Cs2KBO3 in C2 was studied in r2SCAN meta-GGA, where its formation energy equals -2.0 eV/atom.
Within r2SCAN meta-GGA, La5Cu2Zn5 in C2/m is found to have a formation energy of -0.2 eV/atom.
Ti4RhIr in C2/m was studied in r2SCAN meta-GGA, where its formation energy equals -0.7 eV/atom.
Within r2SCAN meta-GGA, Pt2Sb in C2/m is found to have a formation energy of -0.3 eV/atom.
HoPdZn in P-62m was studied in r2SCAN meta-GGA, where its formation energy equals -0.8 eV/atom.
Ca2CuAuP2 in P-6m2 was studied in r2SCAN meta-GGA, where its formation energy equals -1.0 eV/atom.
Within r2SCAN+rVV10, HgMnSe2 in P3m1 is found to have a formation energy of -0.5 eV/atom.
BiCuGe2O6 in C2/c was studied in r2SCAN meta-GGA, where its formation energy equals -1.4 eV/atom.
Sc3ZrPt4 in I4/mmm was studied in r2SCAN meta-GGA, where its formation energy equals -1.2 eV/atom.
Within r2SCAN meta-GGA, V4Cr2Mn3 in P-3m1 is found to have a formation energy of -0.1 eV/atom.
Within r2SCAN+rVV10, LaIn3Se6 in P2_1/m is found to have a formation energy of -1.1 eV/atom.
La3Ga2Sn2 in Immm was studied in r2SCAN meta-GGA, where its formation energy equals -0.9 eV/atom.
Ru2Rh in Cmcm was studied in r2SCAN meta-GGA, where its formation energy equals 0.0 eV/atom.
Within r2SCAN meta-GGA, Li2CaPaS4 in I-4m2 is found to have a formation energy of -1.9 eV/atom.
Within r2SCAN meta-GGA, Sr4Pd4Al in P4_2/n is found to have a formation energy of -0.6 eV/atom.
Within r2SCAN+rVV10, Rb8SnO6 in P6_3cm is found to have a formation energy of -1.4 eV/atom.
Within r2SCAN+rVV10, BaZrSb2 in R-3m is found to have a formation energy of -1.0 eV/atom.
Sc3Au2Zn7 in R-3m was studied in r2SCAN meta-GGA, where its formation energy equals -0.4 eV/atom.
Within r2SCAN meta-GGA, BaCu2Sb2 in I4/mmm is found to have a formation energy of -0.5 eV/atom.
MnPd15Sb4 in P4/mmm was studied in r2SCAN meta-GGA, where its formation energy equals -0.4 eV/atom.
La6GeTe5 in C2/m was studied in r2SCAN+rVV10, where its formation energy equals -1.8 eV/atom.
Zr11Co4In9 in Cmmm was studied in r2SCAN meta-GGA, where its formation energy equals -0.4 eV/atom.
Within r2SCAN+rVV10, ZnGaAlTeSe3 in P1 is found to have a formation energy of -0.8 eV/atom.
LaYCo2O6 in Pmc2_1 was studied in r2SCAN+U, where its formation energy equals -2.5 eV/atom.
Within r2SCAN meta-GGA, Li2SbBS4 in Pmn2_1 is found to have a formation energy of -0.8 eV/atom.
ZnInSb2 in I-42d was studied in r2SCAN+rVV10, where its formation energy equals 0.0 eV/atom.
Within r2SCAN+rVV10, C17H15BrF3NO3 in P2_1 is found to have a formation energy of -0.3 eV/atom.
Pt2TaGa in P6_3/mmc was studied in r2SCAN meta-GGA, where its formation energy equals -0.7 eV/atom.
Within r2SCAN meta-GGA, Ti2NbZn in P4/mmm is found to have a formation energy of -0.1 eV/atom.
Sc6Sb3As2Se in C2/m was studied in r2SCAN meta-GGA, where its formation energy equals -1.4 eV/atom.
LaCeNi2Ge4 in Amm2 was studied in r2SCAN meta-GGA, where its formation energy equals -0.8 eV/atom.
ScMgAg in P-62m was studied in r2SCAN meta-GGA, where its formation energy equals -0.2 eV/atom.